Si(110), with one H on each top Si atom, band of the Si-H stretch of SiH bonded to three Si (the higher in wavenumber of 2 such; one mode per cell) at the reacting site after the step Si-H* + SiMe3(NMe2) → Si-SiMe3* + HNMe2, 1.3 nm² cell; r2SCAN+rVV10 (remark: not checked against measurements; this method's intensities are noisy on Si and Ge, and weak ones by twofold or more; the product may have lower forms); infrared intensity (per cell, field normal to the surface) 2.9 km/mol
(101)-oriented alpha-cristobalite SiO$_{2}$ with 4.9 Q3 Si-OH surface sites per nm², band of the rock of CH3 bonded to Si (the highest in wavenumber of 4 such; one mode per cell) at the reacting site after the step O-H* + SiMe3Cl → O-SiMe2Cl* + CH4, supercell cross-section 1.6 nm²; r2SCAN+rVV10 (remark: not checked against measurements; the product may have lower forms); infrared intensity (per cell, field normal to the surface) 1.3 km/mol